Simulation summary

Ti3TaC2 (R-3m) by AM05 (remark: doubtful: it includes the strain energy of another functional's geometry) => formation energy per atom -0.67 eV per atom
TaW2Ti (Imm2) by DFT-r2SCAN => formation energy per atom -0.06 eV per atom
HYSe2 (R3m) by WC (remark: doubtful: it includes the strain energy of another functional's geometry) => formation energy per atom -0.80 eV per atom
NiTaO4 (I-4m2) by DFT-r2SCAN (remark: doubtful: a missing or small moment may come from starting with too little spin, or none) => formation energy per atom -2.10 eV per atom
magnesium copper selenide MgCu<sub>2</sub>Se<sub>2</sub> (R-3m) by PET-OMAD-S (machine-learned potential) => formation energy per atom -0.51 eV per atom
Ir-Pt compound IrPt (R-3m) by RPA@r²SCAN => formation energy per atom 0.07 eV per atom
Sc-Co-Ni compound Sc<sub>5</sub>Co<sub>4</sub>Ni (P4/mmm) by rMS-RPBEl (remark: doubtful: it includes the strain energy of another functional's geometry) => formation energy per atom -0.38 eV per atom
radium sulfide RaS<sub>2</sub> (C2/c) by LAK (remark: doubtful: it includes the strain energy of another functional's geometry) => formation energy per atom -1.63 eV per atom
magnesium indium gallium oxide Mg<sub>3</sub>InGaO<sub>6</sub> (R3m) by DFT-PBEsol => formation energy per atom -2.29 eV per atom
ordered AlAs<sub>0.2</sub>Sb<sub>0.8</sub> (Imm2) by vdW-DF (remark: doubtful: it includes the strain energy of another functional's geometry) => formation energy per atom -0.34 eV per atom
Zr<sub>4</sub>SnC<sub>2</sub>Se (P-6m2) by optB86b-vdW => formation energy per atom -1.11 eV per atom
Ti-Ru-Pt-Al compound Ti<sub>2</sub>Ru<sub>3</sub>PtAl<sub>2</sub> (I-4m2) by DFT-r2SCAN => formation energy per atom -0.98 eV per atom
Hf-Ag-Ga compound Hf<sub>2</sub>AgGa (Fm-3m) by DFT-r2SCAN => formation energy per atom -0.19 eV per atom
Zr-Ta-Ru-Al compound Zr<sub>2</sub>TaRu<sub>6</sub>Al<sub>3</sub> (Cmmm) by rev-vdW-DF2 (remark: doubtful: it includes the strain energy of another functional's geometry) => formation energy per atom -0.64 eV per atom
TaB<sub>2</sub>F<sub>8</sub> (C2/m) by HSE06+D3(BJ) => formation energy per atom -2.37 eV per atom
beryllium copper phosphide BeCuP (R-3m) by DFT-r2SCAN => formation energy per atom -0.21 eV per atom
Ba2SrGa2 (P-3m1) by DFT-HSE06 => formation energy per atom -0.26 eV per atom
ordered Mg<sub>0.5</sub>Hg<sub>0.5</sub>S (Cm) by optB88-vdW => formation energy per atom -0.97 eV per atom
calcium cadmium tin nitride Ca<sub>2</sub>CdSnN (P4/mmm) by TM => formation energy per atom -0.54 eV per atom
zinc hafnium oxide ZnHfO<sub>3</sub> (R-3) by r²SCAN+D3(BJ) => formation energy per atom -2.85 eV per atom
BaIr2Ni (R3m) by PET-OMat-S (machine-learned potential) => formation energy per atom -0.13 eV per atom
Mg-Y-Al compound Mg<sub>2</sub>Y<sub>3</sub>Al (P-3m1) by DFT-HSE06 => formation energy per atom -0.28 eV per atom
HfPt<sub>4</sub>Se<sub>9</sub>Te (P3m1) by r²SCAN+D3(BJ) => formation energy per atom -0.60 eV per atom
La7Al (Fm-3m) by LAK (remark: doubtful: it includes the strain energy of another functional's geometry) => formation energy per atom 0.02 eV per atom
calcium palladium telluride CaPdTe (F-43m) by DFT-r2SCAN => formation energy per atom -1.19 eV per atom
gold gallium telluride AuGaTe<sub>2</sub> (P1) by optB88-vdW (remark: doubtful: it includes the strain energy of another functional's geometry) => formation energy per atom -0.13 eV per atom
calcium mercury fluoride CaHgF<sub>4</sub> (P4/mmm) by DFT (LDA) => formation energy per atom -2.89 eV per atom
Hf-Li compound HfLi<sub>2</sub> (P6/mmm) by RPA@r²SCAN => formation energy per atom 0.40 eV per atom
CIn4Cl6O (R3m) by r²SCAN+D3(BJ) => formation energy per atom -0.94 eV per atom
Sr<sub>2</sub>Bi<sub>2</sub>O<sub>2</sub>Se<sub>3</sub> (C2/m) by DFT-r2SCAN => formation energy per atom -1.69 eV per atom
Hf-Ti-Pt-Bi compound HfTi<sub>2</sub>Pt<sub>4</sub>Bi<sub>4</sub> (I-42m) by DFT (LDA) (remark: doubtful: it includes the strain energy of another functional's geometry) => formation energy per atom -0.53 eV per atom
Zn<sub>3</sub>CdSSe<sub>2</sub>Te (Cm) by DFT-PBEsol => formation energy per atom -0.59 eV per atom